{"compound": "hydrogen-passivated Si(100)-2×1 surface with a single H on every dimer atom", "system": "surface Si atom (bonded to H and 2 Si, and to Sn of the adsorbate; level with the adsorbate-free surface's top heavy atom) beside reacted SnCl4 (split into Cl3Sn (on Si) and Cl (on Si)), θ = 0.85 nm⁻²", "method": "PBEsol ΔSCF on r²SCAN+rVV10 geometries", "remark": "its lab check passed, but had no case like this; other products may be lower", "Si 2p3/2 core-level binding energy (CLBE, from the surface's pre-adsorption vacuum level, aligned to one measured peak) [eV]": 104.48, "Si 2p3/2 core-level shift with respect to the substrate line [eV]": 0.49}
{"compound": "dried non-crystalline SiO2 with strained, surface-exposed Si and free OH at an areal density of 1.4 nm⁻²", "system": "Si atom (bonded to 3 H and N; one of 3 alike) of intact adsorbed trisilylamine, θ = 0.69 nm⁻²", "method": "r²SCAN ΔSCF on r²SCAN+rVV10 geometries", "remark": "its lab check passed, but had no case like this; one small patch, and a learned potential made the glass; the surface is metastable, as it has a lower form; at best metastable, as a reacted form is lower", "Si 2p3/2 core-level binding energy (CLBE, from the surface's pre-adsorption vacuum level, aligned to one measured peak) [eV]": 107.79, "Si 2p3/2 core-level shift with respect to the substrate line [eV]": -1.02, "Si 2p3/2 CLS in the initial-state approximation, relative to the substrate peak [eV]": -0.70, "relaxation contribution to the Si 2p3/2 chemical shift with respect to the substrate peak [eV]": -0.32}